First-principles data

formula  theory  remark  reaction threshold energy from thermochemistry at 0 K [eV]
the gas-phase dissociative electron attachment e⁻ + NbOCl2 → NbOCl⁻ + Cl  B2GP-PLYP-D3(BJ)//ωB97X-D3(BJ)  not checked against measurements  3.32
the gas-phase dissociative ionization e⁻ + TaCl(OEt) → Ta(OEt)⁺ + Cl + 2 e⁻  ωB97M-V//ωB97X-D3(BJ)  not checked against measurements; a ground state's spin is unsure; spin-contaminated  11.98
NH2⁻ formation from InF(NH2)2 by gas-phase DEA with loss of neutral InF(NH2)  PBE0-D3(BJ)//ωB97X-D3(BJ)  not checked against measurements  2.29
dissociative electron capture by gaseous ClNO to give NO + Cl⁻  B2GP-PLYP-D3(BJ)//ωB97X-D3(BJ)  not checked against measurements  -2.04
gas-phase dissociative ionization e⁻ + Se(iPr)2 → Se(iPr)⁺ + iPr + 2 e⁻  CCSD(T)//ωB97X-D3(BJ)  not checked against measurements  11.16
the gas-phase dissociative ionization e⁻ + TaO(NH2) → TaO⁺ + NH2 + 2 e⁻  r2SCAN-D4//ωB97X-D3(BJ)  not checked against measurements  11.89
gas-phase dissociative electron attachment e⁻ + Nb(NtBu)F3 → NbF3⁻ + NtBu  PBE0-D3(BJ)//ωB97X-D3(BJ)  not checked against measurements; a ground state's spin is unsure  4.61
process VOBr3(g) + e⁻ → VBr3(g) + O⁺(g) + 2e⁻  PBE0-D3(BJ)//ωB97X-D3(BJ)  not checked against measurements; the double hybrid and the other functionals disagree  19.09